DFT results

Ag2HgGeS3Se (Cm) was studied in PET-OMat-S (machine-learned potential), where its Hill-averaged shear modulus GH equals 16.00 GPa, its polycrystalline Young's modulus (Hill) equals 43.30 GPa, its νH equals 0.353, its vL (polycrystal) equals 3.551 km/s, its S-wave velocity of the polycrystalline material equals 1.692 km/s and its Debye temperature from elastic wave velocities equals 194.6 K.
strontium tin fluoride (SrSnF6) (Fm-3m) was studied in PBEsol+D3(BJ), where its Hill-averaged shear modulus GH equals 20.84 GPa, its polycrystalline Young's modulus (Hill) equals 55.65 GPa, its elastic constant C11 equals 151.2 GPa, its elastic constant C12 equals 8.75 GPa and its elastic constant C44 equals 6.07 GPa.
BaSeS (Cc) was studied in PBEsol, where its Hill-averaged shear modulus GH equals 12.55 GPa, its polycrystalline Young's modulus (Hill) equals 33.90 GPa, its maximum zone-centre vibrational frequency of the computational cell equals 329.5 cm⁻¹, its mixing enthalpy with respect to C2/c BaS2 and C2/c BaSe2 equals 20.12 meV atom⁻¹, its νH equals 0.350 and its vL (polycrystal) equals 3.456 km/s.
Cu2Sn2As3Sb (C2) was studied in PET-OMat-S (machine-learned potential), where its Hill-averaged shear modulus GH equals 12.49 GPa, its polycrystalline Young's modulus (Hill) equals 34.85 GPa, its maximum zone-centre vibrational frequency of the computational cell equals 232.3 cm⁻¹, its νH equals 0.395, its vL (polycrystal) equals 3.560 km/s and its S-wave velocity of the polycrystalline material equals 1.481 km/s.
Ta3TiC2Sn2 (P3m1) was studied in PET-OMat-S (machine-learned potential), where its Hill-averaged shear modulus GH equals 79.49 GPa, its polycrystalline Young's modulus (Hill) equals 203.9 GPa, its elastic constant C11 equals 242.2 GPa, its elastic constant C12 equals 95.22 GPa, its elastic constant C13 equals 116.7 GPa and its elastic constant C33 equals 273.0 GPa.
titanium iron aluminum silicide (Ti3FeAl3Si2) (P-62m) was studied in MACE-MPA-0 (machine-learned potential), where its Hill-averaged shear modulus GH equals 69.24 GPa, its polycrystalline Young's modulus (Hill) equals 178.3 GPa, its elastic constant C11 equals 207.9 GPa, its elastic constant C12 equals 91.05 GPa, its elastic constant C13 equals 113.3 GPa and its elastic constant C33 equals 207.4 GPa.
Sc2PBi (P63/mmc) was studied in PET-OMat-S (machine-learned potential), where its Hill-averaged shear modulus GH equals 30.50 GPa, its polycrystalline Young's modulus (Hill) equals 80.33 GPa, its elastic constant C11 equals 96.68 GPa, its elastic constant C12 equals 62.53 GPa, its elastic constant C13 equals 52.92 GPa and its elastic constant C33 equals 131.2 GPa.
Y4Si3Ge3 (Cm) was studied in PET-OMAD-S (machine-learned potential), where its Hill-averaged shear modulus GH equals 55.37 GPa, its polycrystalline Young's modulus (Hill) equals 135.3 GPa, its maximum zone-centre vibrational frequency of the computational cell equals 384.2 cm⁻¹, its mixing enthalpy with respect to Immm Y2Ge3 and Immm Y2Si3 equals 1.475 meV atom⁻¹, its νH equals 0.222 and its vL (polycrystal) equals 5.375 km/s.
CaMgAu2 (P4/mmm) was studied in PET-OMAD-S (machine-learned potential), where its Hill-averaged shear modulus GH equals 24.78 GPa, its polycrystalline Young's modulus (Hill) equals 66.04 GPa, its elastic constant C11 equals 78.16 GPa, its elastic constant C12 equals 57.65 GPa, its elastic constant C13 equals 55.64 GPa and its elastic constant C33 equals 100.7 GPa.
In2Ga2Al2AsSb5 (P1) was studied in MACE-MPA-0 (machine-learned potential), where its Hill-averaged shear modulus GH equals 22.58 GPa, its polycrystalline Young's modulus (Hill) equals 58.49 GPa, its maximum zone-centre vibrational frequency of the computational cell equals 303.6 cm⁻¹, its mixing enthalpy with respect to C2 Ga4Al2AsSb5 and C2 In4Al2AsSb5 equals 6.372 meV atom⁻¹, its νH equals 0.295 and its empirical Vickers hardness estimate equals 3.409 GPa.
Ga4Al3P3As4 (R3m) was studied in PET-OMat-S (machine-learned potential), where its Hill-averaged shear modulus GH equals 42.29 GPa, its polycrystalline Young's modulus (Hill) equals 105.2 GPa, its elastic constant C11 equals 131.8 GPa, its elastic constant C12 equals 40.21 GPa, its elastic constant C13 equals 32.33 GPa and its elastic constant C33 equals 141.4 GPa.
Rb6Na2Au4Bi3Sb (Cm) was studied in PET-OMat-S+D3(BJ) (machine-learned potential), where its Hill-averaged shear modulus GH equals 6.55 GPa, its polycrystalline Young's modulus (Hill) equals 17.50 GPa, its maximum zone-centre vibrational frequency of the computational cell equals 166.2 cm⁻¹, its mixing enthalpy with respect to Pm Rb3NaAu2Sb2 and Pm Rb3NaAu2Bi2 equals 1.717 meV atom⁻¹, its νH equals 0.336 and its vL (polycrystal) equals 2.055 km/s.
the Fe-Pt-Pd compound FePt4Pd (P4/mmm) was studied in r2SCAN (remark: doubtful), where its Hill-averaged shear modulus GH equals 74.30 GPa, its polycrystalline Young's modulus (Hill) equals 201.7 GPa, its elastic constant C11 equals 401.7 GPa, its elastic constant C12 equals 125.5 GPa, its elastic constant C13 equals 188.7 GPa and its elastic constant C33 equals 311.7 GPa.
Cd2SnGePSb3 (P1) was studied in PBEsol, where its Hill-averaged shear modulus GH equals 21.46 GPa, its polycrystalline Young's modulus (Hill) equals 56.22 GPa, its maximum zone-centre vibrational frequency of the computational cell equals 321.7 cm⁻¹, its mixing enthalpy with respect to C2 Cd2Sn2PSb3 and C2 Cd2Ge2PSb3 equals 2.991 meV atom⁻¹, its νH equals 0.310 and its vL (polycrystal) equals 3.731 km/s.
Zn4SeTe2S (Cm) was studied in r2SCAN, where its Hill-averaged shear modulus GH equals 28.08 GPa, its polycrystalline Young's modulus (Hill) equals 72.61 GPa, its maximum zone-centre vibrational frequency of the computational cell equals 284.4 cm⁻¹, its mixing enthalpy with respect to Cm Zn4SeTe3 and Cm Zn4SeS3 equals 33.52 meV atom⁻¹, its νH equals 0.293 and its vL (polycrystal) equals 4.247 km/s.
Within PET-MAD-S 1.6 (machine-learned potential), magnesium beryllium lead arsenide (MgBePb2As4) (I-4) is found to have a Hill-averaged shear modulus GH of 25.92 GPa, a polycrystalline Young's modulus (Hill) of 66.82 GPa, an elastic constant C11 of 73.28 GPa, an elastic constant C12 of 41.93 GPa, an elastic constant C13 of 41.31 GPa and an elastic constant C33 of 79.60 GPa.
Within MACE-MPA-0 (machine-learned potential), cadmium tin telluride (CdSn3Te4) (Pm-3m) is found to have a Hill-averaged shear modulus GH of 19.44 GPa, a polycrystalline Young's modulus (Hill) of 49.85 GPa, a maximum zone-centre vibrational frequency of the computational cell of 72.56 cm⁻¹, a mixing enthalpy with respect to Fm-3m SnTe and Fm-3m CdTe of 5.516 meV atom⁻¹, a νH of 0.282 and a vL (polycrystal) of 3.168 km/s.
the Ti-Mo compound TiMo8 (I4/mmm) was studied in PET-OMat-S (machine-learned potential), where its Hill-averaged shear modulus GH equals 97.61 GPa, its polycrystalline Young's modulus (Hill) equals 256.9 GPa, its elastic constant C11 equals 401.4 GPa, its elastic constant C12 equals 148.0 GPa, its elastic constant C13 equals 146.4 GPa and its elastic constant C33 equals 411.7 GPa.
Within PET-OMat-S (machine-learned potential), TiRh6Au2 (Immm) is found to have a Hill-averaged shear modulus GH of 89.08 GPa, a polycrystalline Young's modulus (Hill) of 232.8 GPa, a maximum zone-centre vibrational frequency of the computational cell of 219.9 cm⁻¹, a mixing enthalpy with respect to I4/mmm TiRh8 and I4/mmm TiAu8 of 46.88 meV atom⁻¹, a νH of 0.307 and a vL (polycrystal) of 4.949 km/s.
ZrFeNi3Pd (R3m) was studied in PET-OMat-S (machine-learned potential), where its Hill-averaged shear modulus GH equals 73.51 GPa, its polycrystalline Young's modulus (Hill) equals 190.4 GPa, its maximum zone-centre vibrational frequency of the computational cell equals 371.6 cm⁻¹, its νH equals 0.295, its vL (polycrystal) equals 5.408 km/s and its S-wave velocity of the polycrystalline material equals 2.915 km/s.
Ga2Al2B3As7 (I-4m2) was studied in PET-OMat-S (machine-learned potential), where its Hill-averaged shear modulus GH equals 52.41 GPa, its polycrystalline Young's modulus (Hill) equals 130.2 GPa, its elastic constant C11 equals 156.6 GPa, its elastic constant C12 equals 30.95 GPa, its elastic constant C13 equals 58.94 GPa and its elastic constant C33 equals 148.2 GPa.
Within SevenNet-0 (machine-learned potential), bismuth scandium oxide (Bi3ScO6) (R-3) is found to have a Hill-averaged shear modulus GH of 29.38 GPa, a polycrystalline Young's modulus (Hill) of 77.01 GPa, an elastic constant C11 of 111.1 GPa, an elastic constant C12 of 39.04 GPa, an elastic constant C13 of 52.71 GPa and an elastic constant C33 of 98.38 GPa.
Within PBEsol, Cd2Zn3STe4 (R3m) is found to have a Hill-averaged shear modulus GH of 18.34 GPa, a polycrystalline Young's modulus (Hill) of 48.77 GPa, an elastic constant C11 of 72.10 GPa, an elastic constant C12 of 33.98 GPa and an elastic constant C13 of 31.94 GPa.
aluminum gallium lead bromide (AlGaPbBr6) (R3) was studied in MACE-MPA-0+D3(BJ) (machine-learned potential), where its Hill-averaged shear modulus GH equals 4.72 GPa, its polycrystalline Young's modulus (Hill) equals 11.94 GPa, its elastic constant C11 equals 20.66 GPa, its elastic constant C12 equals 6.36 GPa, its elastic constant C13 equals 1.43 GPa and its elastic constant C33 equals 17.65 GPa.